DFT results

1. Al1 Mg4 (I4/m): r2SCAN wavenumber of the lowest-lying optical phonon at the Brillouin zone centre (negative if imaginary) 158.6 cm⁻¹
2. Al1 Ta4 W5 (P4/mmm), (001)-plane biaxial strain: +1%: EAM (force field) wavenumber of the lowest-lying optical phonon at the Brillouin zone centre (negative if imaginary) 47.34 cm⁻¹
3. MoPt3Al2 (P4/mmm), on the lattice of MoRh3Al2: r2SCAN wavenumber of the lowest-lying optical phonon at the Brillouin zone centre (negative if imaginary) 75.32 cm⁻¹
4. davemaoite (calcium metasilicate) (Pm-3m), under uniaxial strain of +2% in the [001] direction: HSE06 wavenumber of the lowest-lying optical phonon at the Brillouin zone centre (negative if imaginary) 210.5 cm⁻¹
5. ScGaAl2N4 (Pmm2), +2% biaxial strain in the (001) plane: r2SCAN wavenumber of the lowest-lying optical phonon at the Brillouin zone centre (negative if imaginary) 167.1 cm⁻¹, mean clamped-ion dielectric constant 5.211, polarization-averaged long-wavelength refractive index 2.283
6. KLiCdO2 (P3m1): MACE-MPA-0 (machine-learned potential) wavenumber of the lowest-lying optical phonon at the Brillouin zone centre (negative if imaginary) 90.36 cm⁻¹
7. 2H-tantalum diselenide (P6_3/mmc), strained +2.25% in shear between [1-100] and [0001]: rVV10 wavenumber of the lowest-lying optical phonon at the Brillouin zone centre (negative if imaginary) 15.55 cm⁻¹
8. Au4 Hf1 (I4/m): PBEsol wavenumber of the lowest-lying optical phonon at the Brillouin zone centre (negative if imaginary) 78.50 cm⁻¹
9. Al1 Cu2 Ti1 (F-43m): PBEsol wavenumber of the lowest-lying optical phonon at the Brillouin zone centre (negative if imaginary) 171.2 cm⁻¹, total EPC strength λ 0.386, electron MFP at 300 K 4.191 nm
10. Ag1 Cd1 K1 S2 (P2/c): SevenNet-l3i5 (machine-learned potential) wavenumber of the lowest-lying optical phonon at the Brillouin zone centre (negative if imaginary) 36.90 cm⁻¹
11. Cd1 Ge1 Se2 (P4/mmm): HSE06 wavenumber of the lowest-lying optical phonon at the Brillouin zone centre (negative if imaginary) -121.0 cm⁻¹
12. Mo1 S1 Se3 Ti1 (P3m1), (0001)-plane biaxial strain: +1.6%: r²SCAN+D3(BJ) wavenumber of the lowest-lying optical phonon at the Brillouin zone centre (negative if imaginary) 25.47 cm⁻¹